DFT results

According to PBEsol, tetragonal ZrSnSe4 in I-4 has a CBM effective mass of 0.67 m_0. According to PBEsol, β-disodium disulfide (ε_biax = +3% in the (11-20) plane) has a CBM effective mass of 0.43 m_0. According to PBE, cubic Ba2SbPO6 in Fm-3m has a CBM effective mass of 0.38 m_0. According to GLLB-SC, tetragonal BaSrZr2O6 in P4/mmm ([100]–[001] shear strain: +6.75%) has a CBM effective mass of 0.58 m_0. At the PBE level, rhombohedral InGa2AlO6 in R3 ((0001)-plane biaxial strain: +2.4%, cell clamped out of plane) shows a CBM effective mass of 0.22 m_0. According to LDA, monoclinic InGaAl2O6 in Cm (ε_biax = -1.5% in the (010) plane) has a CBM effective mass of 0.31 m_0. According to r2SCAN, trigonal HfSi2C3 in P3m1 has a CBM effective mass of 0.86 m_0. At the PBEsol level, tetragonal YAl2InN4 in I-4m2 shows a CBM effective mass of 0.16 m_0.